{"formula": "AlN", "sg": "P63mc", "case": "interstitial N at the threading screw (c-type) dislocation, Burgers vector [0001], line along [0001], lowest core structure found, one defect per 10.0 Å of line", "xc": "HSE06 on r²SCAN geometries", "remark": "not checked against measurements", "ground-state charge of the core-segregated defect with E_F at the middle of the band gap [e]": -1, "equilibrium charge state q in the bulk for E_F = E_VBM + E_g/2 [e]": -1, "(+1/-1) transition level above the bulk valence band maximum for the defect at the dislocation core [eV]": 2.57, "ε(+2/+1) − E_VBM in the bulk [eV]": 0.40, "ε(+1/0) − E_VBM in the bulk [eV]": 2.19, "ε(0/-1) − E_VBM in the bulk [eV]": 2.71}
{"formula": "an extra Ti atom in amorphous HfO2", "case": "Fermi level at mid-gap", "xc": "DD-PBE0 on r²SCAN geometries", "remark": "not checked against measurements; a learned potential made the glass", "thermodynamically stable charge state [e]": 4}
{"formula": "interstitial Mo in amorphous Ta3N5", "case": "midgap Fermi level", "xc": "PBEsol on r²SCAN geometries", "remark": "not checked against measurements; a learned potential made the glass", "thermodynamically stable charge state [e]": 6}
{"formula": "extra Ni atom in OSG (SiCOH) with a methyl group on every Si", "case": "midgap Fermi level", "xc": "DD-PBE0 on r²SCAN geometries", "remark": "not checked against measurements; the glass is a bond-switching model; a higher charge may be more stable", "thermodynamically stable charge state [e]": 1}